DFT results

[BEEF-vdW] CsCl-type ruthenium monosilicide, vanadium replacing Ru, 1-in-16 replacement (remark: doubtful: it includes the strain energy of another functional's geometry): substitution energy = 1.17 eV
[r2SCAN] Ba2Au4Ga3Sb (C222), La substituting for Ba, 1 in 6: substitution energy = -0.21 eV
[LDA] BaAuSn3 intermetallic (I4mm), Pd_Au defect, 1-in-5 replacement (remark: doubtful: it includes the strain energy of another functional's geometry): substitution energy = -0.74 eV
[PBEsol] Mn2RhGa intermetallic (F-43m), Sn_Ga defect, 1-in-8 replacement (remark: not the ground state): substitution energy = 0.38 eV
[WC] Ga5In2P2As5 (P1), Al_In defect (next to 4 As), 1-in-4 replacement (remark: doubtful: it includes the strain energy of another functional's geometry): substitution energy = -0.58 eV
[MS0] full-Heusler SnNi2Hf (Fm-3m), Ti_Hf defect, 1-in-8 replacement (remark: doubtful: it includes the strain energy of another functional's geometry): substitution energy = 0.15 eV
[PBEsol] Sc4AgZnGa2 (R-3m), Ti substituting for Sc (8-fold site), 1 in 16: substitution energy = 0.72 eV
[PBEsol] Zr5BSn3 (P63/mcm), In_Sn defect, 1-in-12 replacement: substitution energy = 0.88 eV